[r2SCAN meta-GGA] amorphous oxide with a metal composition of In:Ga:Zn = 5:1:6, O atom (bonded to 1 In and 3 Zn; 3.89 Å from the defect) at an O vacancy (charge +2; the missing O was bonded to 1 In, 1 Ga and 2 Zn; nearest metals In at 2.2 Å, Zn at 2.6 Å, Zn at 2.8 Å, Ga at 2.9 Å and Zn at 3.0 Å) (remark: such values missed their lab check; a learned potential made the glass; the structure isn't a minimum in HSE06): quadrupole coupling C_Q of ¹⁷O = -5.41 MHz, field-gradient asymmetry η = 0.28
[HSE06 on r2SCAN geometries] amorphous In-Ga-Zn oxide (In:Ga:Zn = 2:1:1), O atom (bonded to 2 In and 2 Zn at 1.94 to 2.12 Å), defect-free, quenched sample 4 (remark: such values missed their lab check; a learned potential made the glass): quadrupole coupling C_Q of ¹⁷O = -2.90 MHz
[HSE06 on r2SCAN geometries] amorphous In-Zn-O with In:Zn = 1:1, O atom (bonded to 3 In and 1 Zn; 3.41 Å from the defect) at an O vacancy (charge 0; the missing O was bonded to 4 In; nearest metals In at 1.7 Å, In at 2.2 Å, In at 2.3 Å, In at 2.6 Å and Zn at 3.1 Å) (remark: such values missed their lab check; a learned potential made the glass; includes a lasting rearrangement of the glass): quadrupole coupling C_Q of ¹⁷O = 3.06 MHz
[LAK on r2SCAN geometries] amorphous oxide with a metal composition of In:Ga:Zn = 4:2:3, O atom (bonded to 2 In, 1 Ga and 1 Zn; 2.79 Å from the defect) at an O vacancy holding two H (charge +2; as one H on metal and a hydroxyl; the missing O was bonded to 4 In; nearest metals In at 2.1 Å, In at 2.3 Å, In at 2.6 Å, In at 2.6 Å and In at 3.3 Å) (remark: such values missed their lab check; a learned potential made the glass; the sign means little, as η is near 1): quadrupole coupling C_Q of ¹⁷O = -2.66 MHz
[r2SCAN meta-GGA] low-density amorphous structure of InGaZnO4 at 5.53 grams per cubic centimetre, O atom (bonded to 3 In; to 4 In without the defect; 2.38 Å from the defect) at an O vacancy (charge 0; the missing O was bonded to 3 In and 1 Ga; nearest metals In at 1.7 Å, Ga at 1.8 Å, In at 2.4 Å, In at 2.6 Å and Zn at 3.3 Å) (remark: such values missed their lab check; a learned potential made the glass): quadrupole coupling C_Q of ¹⁷O = 4.60 MHz, field-gradient asymmetry η = 0.88
[HSE06 on r2SCAN geometries] amorphous In-Ga-Zn oxide (In:Ga:Zn = 3:1:2), O atom (bonded to 1 In and 2 Ga; to 2 In and 2 Ga without the defect; 2.95 Å from the defect) at interstitial H (charge +1; as a hydroxyl; nearest metals In at 2.5 Å, Zn at 2.5 Å, Zn at 2.5 Å, Ga at 2.7 Å and Ga at 3.0 Å) (remark: such values missed their lab check; a learned potential made the glass): quadrupole coupling C_Q of ¹⁷O = 4.85 MHz
[r2SCAN meta-GGA] amorphous oxide with a metal composition of In:Ga:Zn = 1:2:1, O atom (bonded to 2 Ga and 1 Zn at 1.82 to 1.97 Å), sample 2, generated by quenching, no defect introduced (remark: such values missed their lab check; a learned potential made the glass): quadrupole coupling C_Q of ¹⁷O = 4.71 MHz, field-gradient asymmetry η = 0.32
[r2SCAN meta-GGA] amorphous oxide with a metal composition of In:Ga:Zn = 2:2:1, O atom (bonded to 2 In, 1 Ga and 1 Zn; 3.88 Å from the defect) at interstitial H (charge +1; as a hydroxyl; nearest metals Ga at 2.3 Å, Ga at 2.5 Å, Ga at 2.6 Å, In at 2.7 Å and In at 3.5 Å) (remark: such values missed their lab check; a learned potential made the glass; includes a lasting rearrangement of the glass): quadrupole coupling C_Q of ¹⁷O = -2.81 MHz, field-gradient asymmetry η = 0.49
[r2SCAN meta-GGA] amorphous oxide with a metal composition of In:Ga:Zn = 1:1:4, O atom (bonded to 2 Ga and 2 Zn at 1.87 to 2.25 Å), sample 2, generated by quenching, no defect introduced (remark: such values missed their lab check; a learned potential made the glass): quadrupole coupling C_Q of ¹⁷O = 3.96 MHz, field-gradient asymmetry η = 0.15
[r2SCAN with semicore states] amorphous oxide with a metal composition of In:Ga:Zn = 1:3:6, O atom (bonded to 4 Zn at 1.93 to 2.15 Å), sample 4, generated by quenching, no defect introduced (remark: such values missed their lab check; a learned potential made the glass; the sign means little, as η is near 1): quadrupole coupling C_Q of ¹⁷O = 2.04 MHz
[LAK on r2SCAN geometries] amorphous In-Ga-Zn oxide (In:Ga:Zn = 2:1:2), O atom (bonded to 1 In and 3 Zn; 3.80 Å from the defect) at interstitial H (charge +1; as a hydroxyl; nearest metals Ga at 2.4 Å, In at 2.4 Å, In at 2.7 Å, Zn at 2.8 Å and Zn at 3.0 Å) (remark: such values missed their lab check; a learned potential made the glass): quadrupole coupling C_Q of ¹⁷O = 2.51 MHz
[r2SCAN meta-GGA] amorphous oxide with a metal composition of In:Ga:Zn = 10:1:1, O atom (of a hydroxyl; neighbours In at 2.07 Å (which has 6 O), In at 2.26 Å (6 O); H at 0.984 Å; 0.98 Å from the defect) at interstitial H (charge +1; as a hydroxyl; nearest metals Ga at 2.4 Å, In at 2.6 Å, In at 2.9 Å, In at 3.1 Å and In at 3.3 Å) (remark: such values missed their lab check; a learned potential made the glass; includes a lasting rearrangement of the glass): quadrupole coupling C_Q of ¹⁷O = -5.27 MHz, field-gradient asymmetry η = 0.70